First-principles data

- GaN, complex of F at the N position and Fe at the Ga position, defect charge +1, total spin 2, approximate point group Cs: HSE06 summed spin population Σρ(F) 0.00 electrons, summed spin population Σρ(Fe) 3.64 electrons, summed spin population Σρ(Ga) 0.06 electrons, summed spin population Σρ(N) 0.30 electrons